Relaxed structures from a DFT study of interstitial O at the threading mixed (a+c) dislocation in GaN (P63mc)

They can include metastable forms and reference structures, such as a clean host or a free molecule. Learned potentials proposed many of the starting structures, and made any amorphous part.

The defect in the dipole's cell (Ga336N336O, charge +1), relaxed in r2SCAN:
673
Lattice="19.2073 -19.3712 2.4399 18.9034 19.3712 -3.2153 0 0 10.3674" pbc="T T T"
N 21.717 9.215 -1.772
N 16.978 11.982 -1.839
N 23.347 11.996 -1.789
N 15.522 14.826 -1.755
N 20.185 11.981 -1.744
N 18.753 14.763 -1.632
N 21.937 14.762 -1.624
Ga 28.043 7.453 -1.517
Ga 13.694 10.145 -1.522
Ga 15.303 7.281 -1.366
Ga 26.454 10.165 -1.375
N 20.637 17.535 -1.416
N 17.459 17.564 -1.418
Ga 16.908 10.108 -1.254
Ga 15.368 12.932 -1.276
Ga 24.912 7.429 -1.207
Ga 23.305 10.16 -1.177
Ga 24.945 12.916 -1.182
Ga 26.614 4.725 -1.139
Ga 18.552 7.345 -1.133
Ga 21.758 7.39 -1.085
Ga 20.124 10.13 -1.138
Ga 18.593 12.893 -1.106
Ga 21.786 12.906 -1.079
Ga 17.178 15.69 -0.968
Ga 20.331 4.613 -0.915
Ga 23.502 4.656 -0.946
Ga 20.377 15.671 -0.92
Ga 28.588 2.095 -0.811
Ga 25.439 1.931 -0.71
Ga 19.088 18.448 -0.697
Ga 35.341 0.969 -0.62
Ga 32.209 1.249 -0.616
Ga 19.133 1.824 -0.629
Ga 22.288 1.871 -0.643
Ga 30.306 -0.515 -0.523
Ga 27.319 -0.773 -0.363
N 32.565 4.778 -0.388
Ga 24.195 -0.879 -0.345
N 7.082 4.644 -0.274
Ga 12.851 0.539 -0.128
Ga 34.169 3.778 -0.122
N 10.356 4.575 -0.102
N 8.865 7.4 -0.054
Ga 9.88 0.843 0.035
Ga 6.732 0.914 0.046
Ga 29.5 -3.519 0.139
Ga 3.57 0.92 0.059
N 10.53 10.21 0.117
N 12.122 7.32 0.237
N 31.422 -4.421 0.271
Ga 16.793 -3.799 0.308
Ga 5.444 3.698 0.268
Ga 8.653 3.666 0.338
N 29.552 4.801 0.252
N 13.725 4.4 0.421
N 27.981 7.474 0.423
Ga 7.211 6.473 0.459
N 13.736 10.156 0.45
Ga 11.927 3.576 0.566
N 15.334 7.272 0.606
N 26.409 10.187 0.569
N 12.207 -4.766 0.723
Ga 31.188 4.076 0.698
Ga 10.428 6.414 0.652
N 24.891 7.423 0.739
N 16.926 10.113 0.711
N 15.393 12.953 0.692
Ga 15.4 -6.589 0.825
Ga 31.313 -6.317 0.801
N 26.59 4.697 0.803
N 18.567 7.326 0.83
N 20.121 10.133 0.819
N 23.282 10.169 0.772
N 24.901 12.949 0.766
N 10.648 -7.434 0.88
N 17.124 4.499 0.93
Ga 29.607 6.609 0.871
N 21.759 7.377 0.869
Ga 12.085 9.2 0.889
N 18.586 12.913 0.854
N 21.759 12.929 0.875
N 33.478 -1.681 1.028
N 20.357 4.581 1.045
N 23.515 4.629 1.005
Ga 13.676 6.286 1.034
N 17.16 15.722 0.993
N 20.34 15.704 1.036
N 28.638 2.019 1.142
Ga 28.021 9.277 1.053
Ga 13.73 12.014 1.121
N 7.556 -7.385 1.234
Ga 13.853 -4.052 1.177
N 25.476 1.89 1.248
Ga 15.291 9.159 1.211
Ga 12.281 -6.583 1.329
N 9.231 -4.664 1.268
Ga 33.126 -3.574 1.272
N 35.356 1.016 1.34
N 32.235 1.33 1.322
N 16.003 1.636 1.35
N 19.159 1.78 1.329
N 22.319 1.838 1.313
Ga 26.501 6.541 1.304
Ga 24.882 9.253 1.338
N 19.045 18.49 1.257
N 30.283 -0.521 1.404
Ga 28.19 3.849 1.389
Ga 16.957 6.393 1.413
Ga 18.52 9.193 1.417
Ga 16.954 11.97 1.379
Ga 23.347 11.993 1.445
Ga 15.499 14.786 1.447
Ga 10.696 -9.239 1.492
N 6.168 -4.606 1.5
Ga 23.369 6.485 1.515
Ga 21.722 9.226 1.459
Ga 20.17 11.974 1.483
N 11.2 -1.986 1.566
N 21.066 -0.963 1.648
N 24.218 -0.915 1.608
N 27.332 -0.818 1.582
Ga 15.594 3.511 1.585
Ga 20.191 6.449 1.55
Ga 18.727 14.74 1.587
Ga 21.915 14.746 1.605
N 8.06 -1.849 1.688
N 14.755 -1.372 1.699
N 17.893 -1.058 1.714
Ga 18.805 3.651 1.742
Ga 25.126 3.747 1.669
Ga 9.168 -6.505 1.778
Ga 10.833 -3.825 1.849
N 4.901 -1.831 1.767
Ga 35.138 -0.87 1.762
N 12.829 0.568 1.802
Ga 21.99 3.702 1.761
N 34.141 3.86 1.812
Ga 17.435 17.532 1.805
Ga 20.607 17.513 1.81
N 23.014 -3.708 1.923
N 26.2 -3.663 1.942
Ga 32.1 -0.599 1.879
N 19.864 -3.75 2.007
N 3.597 0.943 2.014
N 6.758 0.941 2
N 9.896 0.882 1.987
Ga 23.953 0.959 2.027
Ga 27.132 1.061 1.964
Ga 30.355 1.473 2.004
N 23.071 -14.723 2.127
Ga 7.77 -3.708 2.137
N 29.4 -3.499 2.065
Ga 17.663 0.83 2.098
Ga 20.795 0.912 2.067
Ga 33.849 2.005 2.127
N 19.9 -14.722 2.193
N 21.622 -6.488 2.177
N 24.816 -6.458 2.155
N 16.766 -3.884 2.245
Ga 14.652 0.576 2.246
N 5.471 3.721 2.226
N 21.631 -11.98 2.268
N 24.831 -11.965 2.254
N 23.271 -9.224 2.255
N 26.492 -9.192 2.32
N 28.064 -6.394 2.311
Ga 4.639 -3.69 2.262
Ga 25.851 -1.781 2.34
Ga 29.003 -1.64 2.285
N 8.686 3.7 2.301
N 16.782 -14.66 2.382
N 18.475 -11.971 2.428
N 20.094 -9.249 2.352
N 18.473 -6.541 2.363
Ga 19.545 -1.885 2.427
Ga 22.698 -1.837 2.363
Ga 12.875 -1.398 2.403
Ga 9.702 -1.002 2.388
N 7.235 6.491 2.419
Ga 19.612 -18.452 2.535
Ga 16.387 -2.037 2.526
Ga 3.35 -0.923 2.499
Ga 6.521 -0.929 2.457
N 11.959 3.595 2.525
N 31.062 3.765 2.513
N 16.937 -9.259 2.612
Ga 24.645 -4.581 2.638
N 10.465 6.431 2.618
Ga 21.477 -15.684 2.728
N 15.335 -11.939 2.745
Ga 21.48 -4.624 2.674
Ga 27.896 -4.477 2.722
Ga 11.56 1.699 2.717
Ga 2.046 1.846 2.74
Ga 8.382 1.82 2.731
Ga 5.212 1.853 2.717
Ga 18.338 -15.679 2.839
Ga 23.238 -7.37 2.832
N 15.341 -6.563 2.764
N 31.375 -6.335 2.768
Ga 18.385 -4.687 2.847
N 29.545 6.545 2.809
Ga 20.064 -12.92 2.94
Ga 23.225 -12.905 2.853
Ga 21.698 -10.154 2.933
Ga 24.877 -10.121 2.909
Ga 20.089 -7.413 2.941
Ga 26.446 -7.318 2.889
Ga 7.099 4.617 2.947
Ga 32.675 4.683 2.859
N 12.119 9.197 2.862
Ga 28.087 -10.109 3.044
N 13.788 -9.241 3.003
N 13.726 -3.786 2.997
N 13.735 6.295 3.012
N 27.973 9.248 2.994
Ga 18.554 -10.166 3.112
Ga 10.357 4.533 3.109
N 13.727 12.061 3.088
Ga 16.94 -12.889 3.173
N 12.205 -11.895 3.19
Ga 16.97 -7.444 3.227
Ga 29.681 -7.273 3.165
N 33.166 -3.551 3.245
N 26.448 6.494 3.248
Ga 8.851 7.383 3.162
N 15.316 9.165 3.181
N 12.217 -6.526 3.269
Ga 15.32 -4.727 3.321
N 28.095 3.753 3.331
N 24.855 9.236 3.284
Ga 10.49 10.197 3.329
N 16.968 11.989 3.344
Ga 15.415 -10.147 3.44
N 10.64 -9.205 3.434
N 16.981 6.375 3.378
Ga 12.08 7.297 3.446
N 18.533 9.191 3.377
N 21.716 9.215 3.412
N 20.182 11.982 3.44
N 23.346 11.996 3.395
N 15.489 14.839 3.418
Ga 31.529 -4.535 3.491
N 15.536 3.518 3.526
Ga 29.7 4.753 3.493
N 20.181 6.426 3.507
N 23.337 6.453 3.464
N 18.745 14.764 3.548
Ga 13.832 -12.806 3.585
N 25.064 3.692 3.615
N 21.934 14.762 3.559
Ga 13.843 -7.449 3.664
N 9.11 -6.461 3.721
N 35.103 -0.827 3.717
N 18.764 3.62 3.7
N 21.942 3.658 3.715
Ga 13.762 4.418 3.655
Ga 28.043 7.454 3.666
Ga 13.687 10.154 3.66
N 10.741 -3.74 3.787
N 32.075 -0.583 3.818
Ga 15.301 7.285 3.817
Ga 26.454 10.165 3.808
N 20.633 17.535 3.767
N 17.451 17.569 3.765
Ga 12.268 -10.108 3.861
N 27.073 1 3.923
N 30.286 1.362 3.943
Ga 16.904 10.112 3.929
Ga 15.356 12.941 3.909
Ga 12.355 -4.731 3.968
N 17.613 0.788 4.048
N 20.742 0.862 4.02
N 23.893 0.905 3.983
Ga 26.614 4.726 4.044
Ga 24.912 7.429 3.976
Ga 20.122 10.131 4.045
Ga 23.304 10.16 4.006
Ga 24.944 12.917 4.002
Ga 10.712 -7.417 4.124
N 7.707 -3.658 4.083
N 33.841 2.085 4.076
Ga 17.083 4.553 4.143
Ga 18.551 7.347 4.051
Ga 21.758 7.39 4.099
Ga 18.589 12.895 4.078
Ga 21.785 12.907 4.105
N 4.588 -3.651 4.213
Ga 33.46 -1.739 4.249
N 14.613 0.547 4.179
Ga 23.502 4.655 4.237
Ga 17.177 15.696 4.215
N 22.647 -1.889 4.317
N 25.806 -1.837 4.295
N 28.948 -1.729 4.254
N 12.823 -1.328 4.339
N 9.648 -0.951 4.348
Ga 20.331 4.614 4.269
Ga 20.375 15.672 4.263
N 19.492 -1.94 4.382
N 6.466 -0.883 4.413
Ga 28.587 2.1 4.372
N 19.633 -18.424 4.491
Ga 7.58 -7.385 4.475
Ga 9.256 -4.692 4.511
N 16.383 -2.116 4.475
N 3.301 -0.882 4.453
Ga 22.288 1.871 4.54
Ga 25.439 1.929 4.47
Ga 19.086 18.45 4.487
N 21.43 -4.665 4.625
N 24.62 -4.617 4.598
Ga 35.337 0.967 4.562
Ga 32.206 1.251 4.567
Ga 15.982 1.714 4.572
Ga 19.133 1.824 4.554
N 21.495 -15.661 4.681
Ga 6.158 -4.622 4.735
N 27.885 -4.537 4.702
Ga 30.3 -0.497 4.665
N 11.499 1.783 4.676
N 1.998 1.887 4.694
N 5.17 1.892 4.672
N 8.346 1.867 4.687
N 18.342 -15.648 4.789
N 23.235 -12.89 4.808
N 23.218 -7.386 4.787
N 18.306 -4.744 4.792
Ga 11.149 -2.071 4.797
Ga 24.195 -0.88 4.837
Ga 27.321 -0.781 4.796
N 32.57 4.782 4.796
N 20.057 -12.904 4.889
N 21.684 -10.151 4.884
N 24.884 -10.118 4.868
N 20.043 -7.432 4.888
N 26.45 -7.335 4.855
Ga 8.026 -1.882 4.914
Ga 14.734 -1.284 4.937
Ga 17.876 -0.995 4.936
Ga 21.043 -0.924 4.875
N 7.082 4.644 4.909
N 28.113 -10.109 5.01
Ga 4.869 -1.853 4.996
N 16.91 -12.865 5.114
N 18.518 -10.164 5.057
N 29.718 -7.285 5.139
Ga 12.85 0.539 5.056
Ga 34.169 3.778 5.062
N 10.356 4.575 5.081
N 8.865 7.4 5.13
Ga 18.094 -17.512 5.249
N 16.899 -7.473 5.169
Ga 19.853 -3.711 5.24
Ga 22.993 -3.675 5.15
Ga 26.185 -3.623 5.159
Ga 9.88 0.842 5.219
Ga 3.569 0.92 5.242
Ga 6.731 0.914 5.229
N 15.2 -4.812 5.259
Ga 29.439 -3.489 5.252
N 10.532 10.212 5.302
Ga 19.953 -14.758 5.427
Ga 23.106 -14.75 5.356
N 15.359 -10.162 5.381
Ga 21.621 -6.462 5.409
Ga 24.798 -6.428 5.381
N 31.27 -4.391 5.372
N 29.551 4.807 5.433
N 12.122 7.318 5.42
N 13.764 -12.845 5.525
Ga 21.661 -11.991 5.501
Ga 24.84 -11.974 5.479
Ga 23.276 -9.214 5.484
Ga 26.476 -9.185 5.54
Ga 28.024 -6.363 5.524
Ga 16.792 -3.799 5.491
Ga 5.444 3.698 5.452
Ga 8.653 3.666 5.522
Ga 16.857 -14.712 5.622
Ga 20.12 -9.241 5.589
N 13.766 -7.478 5.604
Ga 18.495 -6.513 5.603
N 13.724 4.399 5.604
Ga 7.211 6.473 5.643
N 27.981 7.476 5.606
N 13.743 10.146 5.631
Ga 18.527 -11.99 5.667
Ga 11.926 3.575 5.75
N 12.206 -10.135 5.8
Ga 10.428 6.414 5.835
N 15.335 7.268 5.789
N 26.41 10.187 5.752
Ga 16.986 -9.27 5.853
N 12.207 -4.766 5.907
Ga 31.189 4.087 5.875
N 24.89 7.424 5.922
N 16.93 10.109 5.894
N 15.407 12.948 5.876
N 24.902 12.949 5.95
Ga 15.403 -11.975 5.986
Ga 15.4 -6.589 6.009
Ga 31.279 -6.297 5.97
N 26.587 4.702 5.986
N 18.568 7.324 6.013
N 20.122 10.132 6.002
N 23.283 10.169 5.956
N 18.593 12.911 6.038
N 10.647 -7.434 6.063
N 17.124 4.498 6.114
Ga 29.608 6.614 6.055
N 21.758 7.377 6.052
Ga 12.088 9.198 6.072
N 21.762 12.929 6.058
Ga 13.847 -9.271 6.247
N 33.463 -1.66 6.214
N 20.356 4.581 6.228
N 23.511 4.632 6.187
Ga 13.676 6.285 6.218
Ga 28.021 9.279 6.237
N 17.198 15.724 6.174
N 20.353 15.705 6.218
N 28.635 2.032 6.324
Ga 13.743 11.998 6.3
Ga 12.276 -11.932 6.433
N 7.556 -7.385 6.418
Ga 13.852 -4.052 6.36
N 25.463 1.903 6.427
Ga 15.295 9.152 6.394
N 19.053 18.493 6.441
Ga 12.28 -6.583 6.512
N 9.23 -4.664 6.451
Ga 33.151 -3.527 6.52
N 35.356 1.022 6.521
N 32.233 1.329 6.504
N 16.002 1.636 6.533
N 19.157 1.779 6.513
N 22.316 1.839 6.497
Ga 26.5 6.545 6.488
Ga 24.882 9.254 6.522
N 30.26 -0.493 6.589
Ga 28.189 3.86 6.572
Ga 16.958 6.391 6.596
Ga 18.522 9.191 6.6
Ga 21.723 9.225 6.643
Ga 16.963 11.963 6.562
Ga 23.349 11.993 6.629
Ga 15.56 14.777 6.646
Ga 10.696 -9.239 6.676
N 6.167 -4.606 6.683
N 11.199 -1.986 6.75
N 27.283 -0.778 6.739
Ga 20.191 6.449 6.734
Ga 23.368 6.487 6.698
Ga 20.174 11.971 6.667
N 21.063 -0.962 6.831
N 24.208 -0.912 6.791
Ga 15.594 3.51 6.769
Ga 18.749 14.738 6.774
Ga 21.923 14.745 6.789
N 8.059 -1.849 6.871
N 14.755 -1.372 6.883
N 17.892 -1.058 6.898
Ga 35.136 -0.858 6.95
Ga 18.804 3.651 6.926
Ga 21.988 3.703 6.945
Ga 25.121 3.755 6.852
Ga 9.167 -6.505 6.961
Ga 10.833 -3.825 7.032
N 4.899 -1.831 6.951
N 12.829 0.568 6.986
N 34.139 3.859 6.996
Ga 17.446 17.533 6.99
Ga 20.613 17.513 6.994
N 23.01 -3.707 7.107
N 26.192 -3.655 7.123
Ga 32.069 -0.603 7.08
Ga 27.114 1.093 7.143
N 18.045 -17.462 7.203
N 19.863 -3.75 7.191
N 29.218 -3.405 7.182
N 3.596 0.943 7.197
N 6.758 0.941 7.184
N 9.896 0.882 7.171
Ga 23.947 0.962 7.211
Ga 30.363 1.512 7.195
N 23.07 -14.723 7.31
N 24.819 -6.455 7.34
Ga 7.769 -3.708 7.32
Ga 17.662 0.83 7.282
Ga 20.793 0.912 7.251
Ga 33.847 2.003 7.31
N 19.899 -14.723 7.376
N 24.831 -11.965 7.437
N 23.272 -9.224 7.439
N 21.622 -6.488 7.361
N 16.766 -3.884 7.429
Ga 4.638 -3.69 7.445
Ga 14.651 0.576 7.43
N 5.471 3.722 7.41
N 21.631 -11.98 7.452
N 20.094 -9.249 7.536
N 26.493 -9.194 7.503
N 18.473 -6.541 7.547
N 28.07 -6.39 7.494
Ga 22.692 -1.836 7.547
Ga 25.835 -1.77 7.527
Ga 28.922 -1.506 7.483
N 8.686 3.7 7.485
N 16.782 -14.66 7.566
N 18.475 -11.971 7.611
Ga 19.543 -1.885 7.611
Ga 12.875 -1.398 7.587
Ga 9.702 -1.002 7.571
Ga 6.52 -0.929 7.64
N 7.236 6.492 7.603
Ga 19.609 -18.453 7.718
Ga 16.387 -2.037 7.709
Ga 3.349 -0.922 7.682
N 11.959 3.595 7.709
N 31.058 3.76 7.689
N 16.938 -9.259 7.795
Ga 24.636 -4.579 7.824
N 10.465 6.431 7.802
Ga 21.476 -15.684 7.912
N 15.336 -11.938 7.928
N 15.341 -6.563 7.948
N 31.407 -6.351 7.948
Ga 21.479 -4.624 7.858
Ga 27.817 -4.506 7.943
O 30.461 -3.368 7.937
Ga 11.56 1.698 7.9
Ga 2.046 1.847 7.924
Ga 8.382 1.82 7.914
Ga 5.212 1.853 7.901
Ga 18.337 -15.68 8.023
Ga 23.225 -12.906 8.037
Ga 23.239 -7.37 8.016
Ga 18.384 -4.687 8.031
Ga 32.672 4.678 8.043
N 29.546 6.542 7.993
N 12.123 9.195 8.045
Ga 20.064 -12.921 8.123
Ga 21.699 -10.154 8.117
Ga 24.878 -10.122 8.093
Ga 20.089 -7.413 8.125
Ga 26.448 -7.325 8.073
Ga 7.099 4.618 8.131
Ga 28.089 -10.109 8.229
N 13.789 -9.24 8.187
N 13.726 -3.786 8.181
N 13.736 6.293 8.196
N 27.973 9.247 8.178
Ga 18.554 -10.166 8.296
Ga 10.357 4.533 8.293
Ga 8.852 7.384 8.346
N 13.747 12.041 8.273
Ga 16.94 -12.889 8.356
N 12.206 -11.894 8.374
Ga 16.971 -7.444 8.41
Ga 29.703 -7.271 8.352
N 26.448 6.494 8.431
N 15.321 9.158 8.366
N 12.218 -6.526 8.453
Ga 15.32 -4.727 8.504
N 33.267 -3.552 8.468
N 28.095 3.753 8.515
N 24.856 9.236 8.468
Ga 10.496 10.197 8.512
Ga 15.416 -10.146 8.624
N 10.64 -9.204 8.617
N 16.983 6.373 8.562
N 23.338 6.453 8.648
Ga 12.081 7.296 8.63
N 18.536 9.188 8.561
Ga 31.648 -4.579 8.743
N 15.536 3.517 8.71
Ga 29.7 4.751 8.68
N 20.182 6.425 8.691
Ga 13.834 -12.802 8.77
Ga 13.843 -7.448 8.847
N 25.062 3.695 8.799
Ga 13.762 4.417 8.839
N 9.11 -6.461 8.905
N 35.117 -0.821 8.901
N 18.764 3.619 8.884
N 21.942 3.659 8.899
Ga 12.269 -10.106 9.045
N 10.742 -3.74 8.97
N 32.086 -0.582 9.01
N 27.067 1.007 9.106
N 30.293 1.365 9.133
Ga 12.356 -4.731 9.152
N 17.613 0.788 9.231
N 20.742 0.862 9.204
N 23.893 0.906 9.167
Ga 10.712 -7.417 9.307
N 7.708 -3.658 9.267
N 33.844 2.085 9.26
Ga 17.084 4.551 9.328
N 4.593 -3.65 9.396
N 28.915 -1.691 9.431
Ga 33.479 -1.74 9.433
N 14.613 0.547 9.363
N 22.647 -1.889 9.501
N 25.807 -1.832 9.482
N 12.823 -1.328 9.523
N 9.649 -0.951 9.532
N 19.493 -1.94 9.566
N 3.304 -0.881 9.636
N 6.467 -0.882 9.596
N 19.631 -18.423 9.674
Ga 7.581 -7.385 9.659
Ga 9.257 -4.692 9.694
N 16.383 -2.117 9.659
N 21.434 -4.664 9.81
N 24.633 -4.613 9.783
Ga 15.982 1.714 9.756
N 21.495 -15.661 9.865
Ga 6.161 -4.622 9.919
N 27.92 -4.535 9.89
N 11.5 1.784 9.859
N 2 1.888 9.877
N 5.171 1.893 9.856
N 8.346 1.867 9.871
N 18.342 -15.646 9.972
N 23.235 -12.889 9.992
N 23.221 -7.384 9.971
N 26.457 -7.333 10.038
N 18.308 -4.744 9.976
Ga 11.149 -2.071 9.981
N 20.057 -12.903 10.073
N 21.686 -10.15 10.068
N 24.886 -10.117 10.051
N 20.045 -7.431 10.072
Ga 8.027 -1.882 10.098
Ga 14.734 -1.284 10.121
Ga 17.877 -0.995 10.12
Ga 21.044 -0.924 10.059
N 18.518 -10.164 10.24
N 28.116 -10.107 10.195
Ga 4.872 -1.853 10.179
N 16.91 -12.866 10.298
N 29.737 -7.278 10.324
Ga 22.999 -3.675 10.335
Ga 18.094 -17.51 10.434
N 16.9 -7.473 10.353
N 15.2 -4.812 10.442
Ga 19.855 -3.711 10.424
Ga 26.201 -3.616 10.356
Ga 23.106 -14.75 10.539
Ga 19.953 -14.757 10.611
N 15.358 -10.163 10.565
Ga 21.623 -6.462 10.593
Ga 24.803 -6.426 10.564
N 13.762 -12.849 10.71
Ga 21.662 -11.991 10.685
Ga 24.84 -11.973 10.663
Ga 23.278 -9.213 10.668
Ga 26.479 -9.184 10.726
Ga 28.036 -6.368 10.713
Ga 16.856 -14.712 10.806
Ga 20.121 -9.241 10.773
N 13.767 -7.479 10.787
Ga 18.496 -6.513 10.787
Ga 18.527 -11.99 10.85
N 12.206 -10.136 10.984
Ga 16.986 -9.27 11.037
Ga 15.402 -11.977 11.17
Ga 13.847 -9.271 11.431
Ga 12.276 -11.932 11.617
N 18.048 -17.46 12.387
